Computed values

| Crystal | Space group | System | Functional | Lowest Γ-point phonon frequency excluding acoustic modes (imaginary reported as negative) [1/cm] |
|---|---|---|---|---|
| BaSi2 | P4332 | +0.5% uniaxial strain along [001] | r²SCAN | 57.83 |
| AsClTe | P63mc, #186 | -2.4% uniaxial strain along [1-100] | PET-MAD-S 1.6+D3(BJ) (machine-learned potential) | 26.41 |